Within r2SCAN ΔSCF on r2SCAN+rVV10 geometries, an N atom (in C6H16N2Zr; bonded to 2 C and Zr; one of 2 alike) of the adsorbed product of the step O-H* + O-Zr(NEtMe)3* → (O)2Zr(NEtMe)2* + HNEtMe (earlier: Zr(NEtMe)4 binds at O-H and loses NEtMe as HNEtMe) on a-InGaZnO4 functionalized with OH at 6.9 groups/nm² (surface coverage 0.86 nm⁻²) (remark: not checked against measurements; one small patch, and a learned potential made the glass; the surface is metastable, as it has a lower form; the product may have lower forms) is found to have a N 1s photoemission binding-energy shift ΔEb from the N site bonded to 2 C and Zr in an isolated TEMAZr molecule of -0.44 eV, an initial-state part of the N 1s shift (relative to N bonded to 2 C and Zr in gaseous Zr(NEtMe)4) of 0.28 eV and a final-state (screening) part of the N 1s shift (relative to N bonded to 2 C and Zr in gaseous Zr(NEtMe)4) of -0.72 eV.